DFT results

We ran r2SCAN on ZnP2O6 [Aea2] and found that its electronic part of the relative permittivity at the r²SCAN level is 2.02.
When Cs4AgH3 [Pm-3m] is calculated with r2SCAN, the electronic part of the relative permittivity at the r²SCAN level is 3.63.